We ran optB88-vdW//rev-vdW-DF2 on the reaction Rh(EtCp)(cod)* → Rh(cod)* + (EtCp)* on Rh(111) precovered with 7.6 O per nm² (1.57 nm² cell, cod: 1,5-cyclooctadiene) (remark: the same calculation in rev-vdW-DF2 missed its lab check on clean surfaces' barriers; includes a transfer of charge that depends on the cell, and is probably overstated; the layer has a lower arrangement that the search missed; the layer rearranges into a higher form than its reference, and a lower one may exist; the search may have missed a lower arrangement of the layer; the saddle is mainly another motion than the bond's breaking) and found that its transition-state energy relative to the adsorbed reactant is 1.42 eV.
When Rh(Si) in 4H-SiC in P6₃mc (4H polytype, charge 0, spin 1/2, on the hexagonal site of Si, about Cs symmetry, nucleus: Si with 4 C at 1.87 to 1.89 Å, 3.12 Å from the atom with the most spin, mean of 2 alike) is calculated with DD-PBE0 on HSE06 geometries, the ∫(ρ↑ − ρ↓) dV over the atom's Voronoi cell is 0.023 electrons.